Calculated properties

| compound | space group | method | density of states within about 0.2 eV of the Fermi level [states/eV per atom] |
|---|---|---|---|
| TiWTaC3 | P3m1 | LDA (VWN) | 0.347 |